Calculated properties

| compound | space group | case | functional | remark | result |
|---|---|---|---|---|---|
| zinc-blende gallium antimonide | F-43m | substitutional Si impurity at the Sb site complexed with the Sb vacancy, charge +2, Cs symmetry, local vibrational mode: the highest of 3, mainly a stretch of Ga-Si | PBEsol at r2SCAN's lattice | - | harmonic wavenumber (64-site cell, one k-point) 372 cm-1 |
| Bi-substituted β-Ga2O3 (C2/m, Bi on Ga sites, Bi/(Bi+Ga) = 8.33 at.%, 3.2×10²¹ cm⁻³) | - | ordered neutral dopants, site CN = 6 (O neighbors), undoped-host lattice (r2SCAN), w/o SOC | HSE06 on r2SCAN geometries | not checked against measurements; one dopant per cell can't show mixed charge states | number of free carriers per dopant in the host's bands 0.00 |
| H_i in the interface region of HfO2 on In-terminated InAs(001) | - | 1.3 Å into the InAs from interface 1, the upper cation-terminated (001) face of InAs against HfO2, bonded to 1 O at charge +1, bonded to 1 O at charge -1 | TASK | one site in one model; one charge is only metastable; its depth differs with its charge; the same calculation in HSE06 missed its lab check | transition level above valence band of InAs (+1/0) 2.48 eV |
| cubic boron arsenide | F-43m | As-on-B antisite complexed with an As-on-B antisite, charge 0, atom: As with 5 As at 2.36 to 2.64 Å, part of the defect | PBEsol ΔSCF on r2SCAN geometries | such values missed their lab check; one k-point can split like atoms by about 0.3 eV | core-level As 3d binding-energy shift (relative to the perfect crystal) -0.41 eV |
| amorphous InGaZnO_x (In/Ga/Zn molar ratio 2/1/3) | - | Zn atom (bonded to 4 O; 3.88 Å from the defect) at interstitial H (charge -1; as a hydroxyl; nearest metals Zn at 2.4 Å, Zn at 2.5 Å, Ga at 2.5 Å, In at 2.8 Å and Ga at 3.0 Å) | DFT (r2SCAN) | not checked against measurements; a learned potential made the glass; metals trap two of the electrons, and in HSE06 such forms are almost never as stable as charge +1; includes a lasting rearrangement of the glass; without the cell's charged background, about 0.2 eV higher per unit of positive charge; with the core hole its sign may differ | initial-state Zn 1s binding-energy shift (relative to its element's mean in the defect-free film) -0.31 eV; initial-state Zn 1s binding-energy shift (relative to the same atom without the defect) -0.29 eV |
| amorphous In-Zn oxide (In:Zn = 1:5) | - | Zn atom (with a share of the trapped electrons; neighbours O at 1.97, 2.03 and 2.10 Å; nearest metal Zn at 2.56 Å; 1.56 Å from the defect) at an O vacancy (charge 0; the missing O was bonded to 4 Zn; nearest metals Zn at 1.6 Å, Zn at 1.7 Å, Zn at 1.8 Å, Zn at 2.5 Å and In at 3.0 Å) | HSE06 on r2SCAN geometries | such values missed their lab check; a learned potential made the glass; it may ionize in a larger cell | quadrupole coupling C_Q of ⁶⁷Zn 14.1 MHz; field-gradient asymmetry η 0.74 |
| reaction Mo(PhEt)2* → Mo(PhEt)* + PhEt* on Mo(110) precovered with 4.6 O per nm² | - | 1.75 nm² cell, PhEt: ethylbenzene | optB88-vdW//rev-vdW-DF2 | the same calculation in rev-vdW-DF2 missed its lab check on clean surfaces' barriers; the path may rise further; only an estimate, as no saddle converged | activation barrier from the adsorbed reactant 0.90 eV |
| cubic diamond (carbon) | - | substitutional N complexed with substitutional Si, charge 0, spin 1/2, about Cs symmetry, nucleus: C with 4 C at 1.53 to 1.55 Å, 2.35 Å from the atom with the most spin | PBEsol on HSE06 geometries | - | isotropic ¹³C hyperfine coupling a 24.9 MHz; axial ¹³C hyperfine coupling b (A∥ = a + 2b) 2.02 MHz; net spin on the atom (in its Voronoi cell) 0.021 electrons |
| InGaZnO4 quenched into the amorphous state at 3 K ps⁻¹ | - | O atom (bonded to 1 In, 1 Ga and 2 Zn; 2.93 Å from the defect) at an O vacancy (charge 0; the missing O was bonded to 1 In, 1 Ga and 1 Zn; nearest metals Ga at 1.6 Å, Zn at 1.6 Å, In at 1.9 Å, Ga at 3.5 Å and Ga at 3.6 Å) | HSE06 on r2SCAN geometries | such values missed their lab check; a learned potential made the glass; the sign means little, as η is near 1 | quadrupole coupling C_Q of ¹⁷O 0.83 MHz |
| amorphous In-Ga-O with In:Ga = 1:1 | - | Ga atom (bonded to 4 O; 3.55 Å from the defect) at an O vacancy (charge +2; the missing O was bonded to 1 In and 2 Ga; nearest metals Ga at 2.2 Å, Ga at 2.3 Å, In at 2.5 Å, Ga at 2.8 Å and Ga at 3.6 Å) | DFT (r2SCAN) | such values missed their lab check; a learned potential made the glass | quadrupole coupling C_Q of ⁷¹Ga 14.4 MHz; field-gradient asymmetry η 0.68 |
| the gas-phase ion-pair formation e⁻ + SeH(SMe) → SeH⁻ + SMe⁺ (rearranged) + e⁻ | - | - | CCSD(T)//ωB97X-D3(BJ) | not checked against measurements | thermochemical threshold energy at 0 K 8.05 eV |
| reaction of the F⁻ ion with Si(SiH3)3-H (a cluster model of Si) in water that breaks the Si-H bond | - | with 6 extra explicit water molecules and 1 M etchant, via an associative route | r2SCAN-D4/SMD//B3LYP-D4 | this method missed its lab check | Gibbs energy of the reactant complex relative to the separated reactants (25 °C) 26.6 kJ/mol; Gibbs energy of the first transition state relative to the separated reactants (Si-F forms, 25 °C) 62.2 kJ/mol; Gibbs energy of the intermediate relative to the separated reactants (adduct, 25 °C) 59.2 kJ/mol; Gibbs energy of the second transition state relative to the separated reactants (Si-H breaks and H transfer, 25 °C) 105.1 kJ/mol; Gibbs energy of the product complex relative to the separated reactants (25 °C) 6.3 kJ/mol |
| the reaction PF* → F* + P* on Mo/Si-terminated tetragonal MoSi2(110) | - | - | r2SCAN+rVV10//rev-vdW-DF2 | not checked against measurements | reaction energy (each species adsorbed separately) -1.42 eV |
| B diffusion along the coincidence interface of Cu(111) with Ru(0001) | - | matched at 13:12 surface cells, rotated by 16.1°, Ru strained by -2.7% and -2.7% | DFT (r2SCAN) | this method missed its lab check; an idealized interface | segregation energy from its most stable site in bulk Cu (negative if bound) -1.69 eV |
| extra Sn atom in organosilicate glass (SiCOH) with one methyl group to each Si | - | charge state 0, averaged over cells | r2SCAN+rVV10 on r2SCAN geometries | not checked against measurements; the glass is a bond-switching model; a lower path may be missing | barrier to migrate 10 Å from its lowest site 2.19 eV |
| gas-phase abstraction Nb((CH3)3CN)(N(CH3)2)3 + CH3 → Nb(CH3C(CH2)(CH3)N)(N(CH3)2)3 + CH4 | - | - | PW6B95-D3(BJ)//ωB97X-D3(BJ) | the same calculation in ωB97M-V missed its lab check on transition metals' reaction enthalpies | reaction enthalpy at 298 K -9.1 kJ/mol |